First-principles data

crystal & symmetry & method & result \\
\hline
cubic Ag3NaS4Ti & P-43m & DFT (r2SCAN) & mean Bader basin volume (Na) 11.7 Å³; mean Bader basin volume (Ag) 23.3 Å³; mean Bader basin volume (Ti) 9.9 Å³; mean Bader basin volume (S) 31.7 Å³ \\
Sc4SbTeSe2 & P2/m & DFT (r2SCAN) & mean Bader basin volume (Sc) 12.0 Å³; mean Bader basin volume (Sb) 36.9 Å³; mean Bader basin volume (Te) 36.9 Å³; mean Bader basin volume (Se) 30.3 Å³ \\
Rb2BaGeBr6 & P21/c & r2SCAN+rVV10 & mean Bader basin volume (Rb) 29.3 Å³; mean Bader basin volume (Ba) 27.9 Å³; mean Bader basin volume (Ge) 17.6 Å³; mean Bader basin volume (Br) 43.0 Å³ \\
monoclinic ScZr2 & C2/m & DFT (r2SCAN) & mean Bader basin volume (Sc) 15.3 Å³; mean Bader basin volume (Zr) 27.9 Å³ \\
LaNi3As2 & C2/m & DFT (r2SCAN) & mean Bader basin volume (La) 21.5 Å³; mean Bader basin volume (Ni) 12.4 Å³; mean Bader basin volume (As) 19.3 Å³ \\
Au2InGaTe4 & I-4 & r2SCAN+rVV10 & mean Bader basin volume (Au) 29.3 Å³; mean Bader basin volume (In) 24.8 Å³; mean Bader basin volume (Ga) 18.7 Å³; mean Bader basin volume (Te) 36.8 Å³ \\
orthorhombic HgI2Na2S & Cmcm & r2SCAN+rVV10 & mean Bader basin volume (Na) 10.2 Å³; mean Bader basin volume (Hg) 25.9 Å³; mean Bader basin volume (S) 33.3 Å³; mean Bader basin volume (I) 54.3 Å³ \\
Ba9Ca3La4Fe8O30 & P1 & r2SCAN+U & mean Bader basin volume (Ba) 23.4 Å³; mean Bader basin volume (Ca) 12.0 Å³; mean Bader basin volume (La) 17.3 Å³; mean Bader basin volume (Fe) 9.1 Å³; mean Bader basin volume (O) 14.6 Å³ \\
tetragonal PuSbSn2 & P4/mmm & r2SCAN+rVV10 & mean Bader basin volume (Pu) 22.0 Å³; mean Bader basin volume (Sn) 25.6 Å³; mean Bader basin volume (Sb) 28.1 Å³ \\
monoclinic C3Cr4Ni3Zr2 & C2/c & DFT (r2SCAN) & mean Bader basin volume (Zr) 12.7 Å³; mean Bader basin volume (Cr) 9.6 Å³; mean Bader basin volume (Ni) 15.2 Å³; mean Bader basin volume (C) 10.4 Å³ \\
CsRb4H5 & Immm & r2SCAN+rVV10 & mean Bader basin volume (Cs) 41.4 Å³; mean Bader basin volume (Rb) 32.0 Å³; mean Bader basin volume (H) 20.7 Å³ \\
hexagonal HgRb6Se4 & P63mc & r2SCAN+rVV10 & mean Bader basin volume (Rb) 29.7 Å³; mean Bader basin volume (Hg) 26.0 Å³; mean Bader basin volume (Se) 45.3 Å³ \\
ErRuSi & Pnma & DFT (r2SCAN) & mean Bader basin volume (Er) 15.0 Å³; mean Bader basin volume (Ru) 20.8 Å³; mean Bader basin volume (Si) 16.4 Å³ \\
Pd5Bi2 & Cccm & DFT (r2SCAN) & mean Bader basin volume (Pd) 17.0 Å³; mean Bader basin volume (Bi) 20.9 Å³ \\
La2Ag4Zn3In & P-4m2 & DFT (r2SCAN) & mean Bader basin volume (La) 24.0 Å³; mean Bader basin volume (Ag) 23.3 Å³; mean Bader basin volume (Zn) 17.9 Å³; mean Bader basin volume (In) 23.0 Å³ \\
tetragonal H6K2N3Na & P42/m & DFT (r2SCAN) & mean Bader basin volume (K) 21.0 Å³; mean Bader basin volume (Na) 9.2 Å³; mean Bader basin volume (N) 21.5 Å³; mean Bader basin volume (H) 5.7 Å³ \\